DFT results

[ωB97X-D3(BJ)] gaseous TiF4(thf)⁻, doublet, anion of: tetrafluoro(tetrahydrofuran)titanium: zero-point vibrational energy = 3.464 eV
[ωB97X-D3(BJ)] gaseous Ir(allyl)(CO)2⁺, doublet, cation of: (allyl)dicarbonyliridium: zero-point vibrational energy = 2.417 eV
[ωB97X-D3(BJ)] gaseous Se(OH)2, name: dihydroxoselenium: zero-point vibrational energy = 0.779 eV, lowest harmonic vibrational wavenumber = 278 cm-1, highest ν_harm = 3843 cm-1
[ωB97X-D3(BJ)] gaseous RuH(CO)4, name: tetracarbonylhydridoruthenium: zero-point vibrational energy = 1.107 eV
[ωB97X-D3(BJ)] gaseous TiCl3(NHtBu), name: (tert-butylamido)trichlorotitanium: zero-point vibrational energy = 3.897 eV
[ωB97X-D3(BJ)] gaseous GaCl2Br⁺, doublet, cation of: bromodichlorogallium: zero-point vibrational energy = 0.093 eV
[ωB97X-D3(BJ)] gaseous BOF, name: fluorooxoboron: zero-point vibrational energy = 0.260 eV
[ωB97X-D3(BJ)] gaseous SnCl4(SMe2)⁻, doublet, anion of: tetrachloro(dimethyl sulfide)tin: zero-point vibrational energy = 2.221 eV
[ωB97X-D3(BJ)] gaseous SiCl3(NMe2)⁺, doublet, cation of: trichloro(dimethylamino)silane: zero-point vibrational energy = 2.386 eV
[ωB97X-D3(BJ)] gaseous BaMe2⁻, doublet, anion of: dimethylbarium: zero-point vibrational energy = 1.708 eV
[ωB97X-D3(BJ)] gaseous AsCl3⁻, doublet, anion of: arsenic trichloride: zero-point vibrational energy = 0.071 eV
[ωB97X-D3(BJ)] gaseous Re(OH)2, name: dihydroxorhenium (remark: a ground state's spin is unsure): zero-point vibrational energy = 0.699 eV, lowest harmonic vibrational wavenumber = 63 cm-1, highest ν_harm = 3878 cm-1
[ωB97X-D3(BJ)] gaseous AlMe(OSiMe3)⁺, singlet, rearranged, cation of: methyl(trimethylsiloxo)aluminium: zero-point vibrational energy = 4.145 eV
[ωB97X-D3(BJ)] gaseous Rh(thd)(CO)2, name: dicarbonyl(2,2,6,6-tetramethyl-3,5-heptanedionato)rhodium: zero-point vibrational energy = 8.227 eV
[ωB97X-D3(BJ)] gaseous CoCl3, name: cobalt trichloride: zero-point vibrational energy = 0.103 eV
[ωB97X-D3(BJ)] gaseous MoF3(NH2)⁺, doublet, cation of: amidotrifluoromolybdenum: zero-point vibrational energy = 0.893 eV, lowest harmonic vibrational wavenumber = 104 cm-1, highest ν_harm = 3559 cm-1